DFT results

With DFT-PBEsol, we obtain for AgInVF6 [F-43m, #216] a DOS within ~0.2 eV of EF of 0.906 states/eV per atom, an electron spin polarization in an energy window around EF of 100 % and a largest on-site spin moment of 0.789 μ_B. Calculations on PbGe3C2 [P3m1, #156] (-2.25% isotropic strain within the (11-20) plane) with DFT-PBEsol yield a DOS within ~0.2 eV of EF of 0.150 states/eV per atom, a strain energy per atom of 10.39 meV/atom and an average of the two in-plane principal stresses (tension taken as positive) of -4.295 GPa. With DFT-PBEsol, we obtain for Pb2Cd3SeTe4 [Cm, #8] a direction-averaged hole mass mh (harmonic mean) of 0.751 mₑ. Calculations on InB3N4 [Amm2] (+1.5% biaxial strain in the (010) plane) with DFT-r2SCAN (remark: doubtful: two programs disagree under PBEsol) yield a conduction-band effective mass of 0.39 mₑ. With DFT-PBEsol, we obtain for MnZnF4 [C2/c, #15] (remark: without LO-TO splitting) a highest optical phonon frequency at Γ of 482 cm⁻¹. Calculations on ScTi2MnO6 [R3, #146] with DFT-r2SCAN yield a ΔEf of -3.16 eV/atom. With PET-OMat-S (machine-learned potential), we obtain for V2CoNi2Si4 [P3m1, #156] a min. optical phonon freq. at Γ (imag. as negative) of 106.2 cm⁻¹. With r²SCAN+D3(BJ), we obtain for C6I6 [P21/c] (-2.25% biaxial strain in the (001) plane) a conduction-band effective mass of 0.62 mₑ. With DFT-r2SCAN, we obtain for Ni3Au2CuSn2 [Pm, #6] (uniaxial strain ε = +1.2% along [100]) a cell volume per atom of 15.0 A^3/atom. With vdW-DF3-opt1, we obtain for TaNbO [P4mm, #99] a cell volume per atom of 13.3 A^3/atom. With TPSS, we obtain for Rb2TlGaCl6 [P4/mmm, #123] a DOS within ~0.2 eV of EF of 0.166 states/eV per atom. With DFT-HSE06, we obtain for BaPbSn2O6 [R32, #155] a calculated minimum direct band gap of 3.257 eV. With r²SCAN+D3(BJ), we obtain for Sc2Si4O11 [P-1, #2] ([100] axis strained by +1.6%, remaining dimensions unchanged) (remark: doubtful) a conduction-band effective mass of 1.52 mₑ. With DFT-PBEsol, we obtain for Sb2O2Te [I4/mmm, #139] a ΔEf of -0.83 eV/atom. Calculations on Ti4MnMoNi2 [P4/mmm, #123] with DFT-HSE06 yield a min. optical phonon freq. at Γ (imag. as negative) of 114.6 cm⁻¹. With DFT-PBEsol, we obtain for SrCu2GeSb2 [P-3m1, #164] (-1% isotropic strain within the (0001) plane) a calculated electronic band gap of 0.00 eV. Calculations on AuCu2AsSe4 [P-42m, #111] with DFT-PBEsol yield a cell volume per atom of 19.7 A^3/atom. Calculations on Ag3NbS3Se [R3m, #160] with DFT-r2SCAN yield a cell volume per atom of 28.1 A^3/atom. Calculations on YCo2Mg3 [P6/mmm, #191] with MACE-MPA-0 (machine-learned potential) yield a cell volume per atom of 18.8 A^3/atom. Calculations on Fe3Ni2 [P4/mmm, #123] with DFT-PBEsol yield a cell volume per atom of 10.8 A^3/atom. Calculations on Ru2IrO6 [P-3m1, #164] with DFT-HSE06 yield a DOS within ~0.2 eV of EF of 0.217 states/eV per atom. With DFT-r2SCAN, we obtain for Y6Ru4ZnCd [P4/mmm, #123] (uniaxial strain ε = -2.25% along [001]) a cell length a of 3.454 Å, a c of 42.21 Å, a ρ of 7.356 g/cm3, a mean NN distance of 2.961 Å, a shortest Ru nearest-neighbour distance of 2.902 Å and a maximum distance from Ru to its first-shell neighbors of 2.990 Å. With DFT-r2SCAN, we obtain for BaGd2S3 [C2/m, #12] a magnetic moment per atom of 0.00 μ_B/atom. Calculations on Ga3BP4 [I-42m, #121] (under 12 GPa) with PBEsol+D3(BJ) yield a conduction-band effective mass of 0.32 mₑ.